An In-on-Sn substitution (InSn) (site 1 of 2) in Sn3PbTe4 [No. 65] (substitution level 1/12) was studied in PBEsol, where its substitution energy E_sub equals 0.2 eV. An As-on-Te substitution (AsTe) in Ga2Se2Te [No. 109] (substitution level 1/6) was studied in PET-OMat-S (machine-learned potential), where its substitution energy E_sub equals 1.2 eV. Within PBEsol, Si substituting for Pb in alpha-PbO2 [Pbcn] (1 in 8) is found to have a substitution energy E_sub of -4.3 eV. Ga substituting for Ge in Nb2BGe [P63/mmc] (1 in 8) was studied in PBEsol (remark: doubtful), where its substitution energy E_sub equals 0.3 eV.